Computed values

| compound | symmetry | method | remark | formation energy from the elements [eV per atom] | observed |
|---|---|---|---|---|---|
| Hf1 O8 Ta1 Zr2 | I-42m, No. 121 | MACE-MPA-0 (machine-learned potential) | - | -3.4 | - |
| hexagonal InN | - | vdW-DF-cx | doubtful: it includes the strain energy of another functional's geometry | -0.1 | formation enthalpy = -4.8 kcal/mol (298 K) |
| C1 N1 Nb2 | R-3m, No. 166 | PBE | doubtful: it includes the strain energy of another functional's geometry | -0.8 | - |
| Ga2AlN3 | Imm2 | PBE | doubtful: it includes the strain energy of another functional's geometry | -0.8 | - |